Formula; Space group; System; Theory; Mean G₀W₀ electron effective mass [mₑ]
tetragonal double perovskite Sr2CdWO6; -; start: r²SCAN, carriers: electrons; G₀W₀@r²SCAN, with spin-orbit coupling where it matters, averaged at 300 K, over all directions; 2.203
CdZn3O4; P3m1; start: HSE06, carriers: electrons; G₀W₀@HSE06, with spin-orbit coupling where it matters, averaged at 300 K, over all directions; 0.22
Ba3Ti3O6(BO3)2; P-62m; -; G₀W₀@r²SCAN, with spin-orbit coupling where it matters, averaged at 300 K, over all directions; 1.63
Ag2AlBS4; I-4; -; G₀W₀@r²SCAN, with spin-orbit coupling where it matters, averaged at 300 K, over all directions; 0.251
CdZnGe2P4; I-4; -; G₀W₀@r²SCAN, with spin-orbit coupling where it matters, averaged at 300 K, over all directions; 0.258
mercury zinc sulfide (Hg2ZnS3); Cmc21, #36; start: r²SCAN, carriers: electrons; G₀W₀@r²SCAN, with spin-orbit coupling where it matters, averaged at 300 K, over all directions; 0.12
lead titanium oxide (Pb3TiO5); P21, #4; -; G₀W₀@r²SCAN, with spin-orbit coupling where it matters, averaged at 300 K, over all directions; 1.283
bismuth titanium niobium oxide (BiTiNbO6); P1, #1; -; G₀W₀@r²SCAN, with spin-orbit coupling where it matters, averaged at 300 K, over all directions; 1.274
beta-lithium metatitanate; -; -; G₀W₀@r²SCAN, with spin-orbit coupling where it matters, averaged at 300 K, over all directions; 2.12
BaSiN2; Cmce, #64; -; G₀W₀@r²SCAN, with spin-orbit coupling where it matters, averaged at 300 K, over all directions; 0.931
ordered CdSn0.5Si0.5As2; I-4, #82; -; G₀W₀@r²SCAN, with spin-orbit coupling where it matters, averaged at 300 K, over all directions; 0.0583
chalcopyrite BeSnAs2; -; -; G₀W₀@r²SCAN, with spin-orbit coupling where it matters, averaged at 300 K, over all directions; 0.317